Mn(HSO4)2 (P21/c): theory against experiment

Formation energy: calculated: r2SCAN+U -1.554 eV/atom | lab: -458 kcal/mol, or -1.53 eV/atom (formation enthalpy, 298 K, solution calorimetry)
Density: calculated: r2SCAN+U 2.63 g/cm³ | lab: 2.389 g/cm³ (298 K, pycnometry)